Simulation summary

crystal	system	method	remark	log10 of the net rate per site in s⁻¹ at 150 °C, for this reaction in the absence of competing ones	log10 of the net rate per site in s⁻¹ at 250 °C, for this reaction in the absence of competing ones	log10 of the net rate per site in s⁻¹ at 350 °C, for this reaction in the absence of competing ones
hydroxylated m-HfO$_{2}$($\bar{1}$11) (2.3 terminal OH/nm², 2.3 bridging OH/nm²)	reaction [C6H5N]H* + Ru(EtCp)2 → [C6H5N]Ru(EtCp)* + EtCpH (Ru(EtCp)2 = bis(ethylcyclopentadienyl)ruthenium) at a full inhibitor layer of aniline (bound by aniline + OH* → C6H6N* + H2O; 4.6 per nm²), 1.31 nm² slab cell, gas phase at 10 Pa	transition-state theory on r2SCAN+rVV10	not checked against measurements; from a constrained structure, not a true saddle; the final products' energy is unknown; with estimated vibrations	-118.7	-96.2	-81.0